Computed values

GGA-PBEsol predicts that potassium iododichloride (KICl2) (space group R-3m) has a hole eff. mass (directional harmonic avg.) of 1.284 mₑ, an arithmetic mean of the Voigt and Reuss shear moduli of 3.50 GPa, a Hill-averaged Young's modulus of 9.48 GPa, an elastic tensor component C11 of 17.86 GPa and an elastic tensor component C12 of 13.55 GPa.
GGA-PBEsol predicts that Ca4RuIrRh2N4 (space group Fmmm) has a volume per atom of 15 Å3/atom.
r2SCAN meta-GGA gives Y3Ag (space group P4/mmm) an a-axis length of 3.575 angstrom, a lattice parameter c of 9.027 angstrom, a D_calc of 5.391 g/cm³, a mean nearest-neighbor separation of 3.246 angstrom and a mean interatomic distance between silver and its 8 nearest neighbouring atoms of 3.137 angstrom.
revPBE0 gives HgZn3STe3 (space group P3m1) (+2.4% (10-10) biaxial strain) (remark: doubtful) a computed energy band gap of 1.0 eV.
GGA-PBEsol gives VNb3 (space group Fm-3m) (on the lattice of TiNb3) an electronic DOS in a window of about ±0.2 eV centered on the Fermi energy of 1.637 states/eV per atom, a Fermi velocity averaged over the Fermi surface of 4.325 10⁵ m/s, a polarization-averaged intraband plasma energy of 7.861 eV and a directionally averaged resistivity–mean free path product of 4.214 10⁻¹⁶ Ω m².
MACE-MPA-0 (machine-learned potential) predicts that L12 TaCo3 (space group Pm-3m) has a highest Gamma-point phonon wavenumber of the calculated cell of 253.4 cm^-1.
r2SCAN meta-GGA gives PbSn2ZnS4 (space group Cm) (+1.5% (100) biaxial strain) a volume per atom of 26 Å3/atom.
PBEsol+SOC gives MoPt2 (space group Immm) (uniaxial strain ε = -0.5% along [100]) an electronic DOS in a window of about ±0.2 eV centered on the Fermi energy of 0.632 states/eV per atom and a Fermi velocity averaged over the Fermi surface of 4.889 10⁵ m/s.